Computed values

r²SCAN run on amorphous InGaZnO₄ quenched at 270 K/ps, O atom (bonded to 1 In, 1 Ga and 2 Zn; 3.66 Å from the defect) at an O vacancy (charge 0; the missing O was bonded to 1 In and 2 Zn; nearest metals Zn at 1.4 Å, In at 1.7 Å, Zn at 1.8 Å, In at 3.2 Å and Zn at 3.5 Å) (remark: such values missed their lab check; a learned potential made the glass; the structure isn't a minimum in HSE06) finished: C_Q(¹⁷O) = -2.88 MHz, EFG asymmetry parameter η = 0.50
r2SCAN+rVV10 run on GeH4 adsorbed on amorphous SiO2 with 4.1 Si-CH3 per nm², coverage 0.69 per nm², intact (remark: not checked against measurements; one small patch, and a learned potential made the glass) finished: adsorption energy (negative if bound) = -0.29 eV
r2SCAN+rVV10 on rescaled r2SCAN geometries run on cubic Ir in Fm-3m, #225, N–vacancy complex, N next to 3 Ir, including the vacancy's formation, N taken from NH3 with release of H2 (remark: not checked against measurements) finished: E_sol (no ZPE) = 4.78 eV, energy of solution corrected for zero-point vibrations using r2SCAN frequencies = 4.35 eV
rev-vdW-DF2 run on CH3CH2C(O)CHCHCHC adsorbed on Ru(0001) finished: shortest C–Ru bond length between adsorbate and surface = 2.02 Å, shortest O–Ru bond length between adsorbate and surface = 2.06 Å, longest intra-adsorbate C-C bond length = 1.53 Å, C–O bond length in the adsorbate = 1.32 Å
rev-vdW-DF2//r2SCAN+rVV10 run on W(CO)₆ adsorbed on the hydroxylated (-111) surface of monoclinic HfO₂ carrying 2.3 terminal OH, 2.3 bridging OH and 2.3 H₂O per nm², coverage 0.76 per nm², intact (remark: not checked against measurements) finished: adsorption energy (negative if bound) = -0.49 eV
PBEsol at r2SCAN's lattice run on diamond cubic Si in Fd-3m, Pt on Si's site next to interstitial H, charge +1, Cs symmetry (remark: the structure may be metastable in r2SCAN; may depend on the cell's size and k-points) finished: d(H–Pt) at the defect = 1.679 Å